Computed values

| compound | symmetry | system | functional | remark | result |
|---|---|---|---|---|---|
| AuTe2I | Pmma | - | PBEsol | - | electronic density of states near the Fermi level (within about 0.4 eV) 0.202 states/eV per atom |
| LaB$_4$C$_2$ | #123 | neutral La vacancy defect (VLa), 28-atom simulation cell | PW91 | - | electronic density of states near the Fermi level (within about 0.4 eV) 0.245 states/eV per atom |
| AgSc | - | film, in (110) orientation,, slab thickness of about 7 Å | PBEsol | - | a 3.385 Å; unit cell dimension b 4.787 Å; mean NN distance 2.858 Å; thickness t measured between outermost atomic centres 4.760 Å |
| cobalt monoaluminide(100) slab | #59 | 6.7 Å thick layer | PBE | - | surface energy σ 2.0 J m-2 |
| WTeS | #12 | nanosheet, 1 layer thick | vdW-DF2 | - | m$_h$* (harmonic average over directions) 2.468 m0 |
| cubic copper diselenide(001) slab | - | 6.0 Å thick layer | r²SCAN | - | electronic density of states near the Fermi level (within about 0.2 eV) 0.807 states/eV per atom |
| BiSbTe3 | R3m | sheet, 2 layers | PBE+D3(BJ) | - | computed energy gap 0.5 eV |
| SnGeSeTe | #160 | - | SevenNet-l3i5 (machine-learned potential) | - | compression modulus 34 GPa |
| RhNiAs(100) slab | #129 | 12.4 Å thick layer | r²SCAN | - | surface energy σ 1.7 J m-2 |
| VMoPt$_4$ | #12 | - | MACE-MPA-0 (machine-learned potential) | without LO-TO splitting | highest-frequency Γ mode without LO–TO splitting 233 cm^-1 |
| InGa$_3$Te$_2$S$_2$ | #156 | Sb on the Te site (SbTe) (site 2 of 2), site fraction 1/8 | MACE-MPA-0 (machine-learned potential) | doubtful: it includes the strain energy of another functional's geometry | energy of substitution 1.1 eV |
| Bi$_2$InSbS$_2$Te$_4$ | - | Zr on the Bi site (ZrBi) (site 2 of 2) in a sheet, site fraction 1/4 | PBE | doubtful: the moment doesn't fit the electron count, so bands are partly filled on this k-mesh | total spin moment m$_s$ of the cell 0.778 Bohr magnetons; largest single-site spin moment (m$_{max}$) 0.187 Bohr magnetons |
| Mo$_3$CrN$_4$ | #187 | - | r2SCAN+rVV10 | doubtful | electronic density of states near the Fermi level (within about 0.4 eV) 0.511 states/eV per atom |
| CdZnO$_2$(11$\bar{2}$0) slab | #160 | 10.1 Å thick layer | PBEsol | - | mean NN distance 1.980 Å; vertical distance between the film's topmost and bottommost nuclei 8.934 Å; minimum atomic pair distance r$_{min}$ 1.859 Å |
| InGaO$_3$ | #161 | neutral Ga vacancy defect (VGa), 40-atom simulation cell | LDA | - | mean radial displacement of the defect's first coordination shell (positive outward) 0.170 Å; maximum host-atom displacement 0.229 Å |
| rocksalt hafnium mononitride | #225 | vanadium on the Hf site, site fraction 1/16 | PBEsol | - | electronic density of states near the Fermi level (within about 0.4 eV) 0.299 states/eV per atom |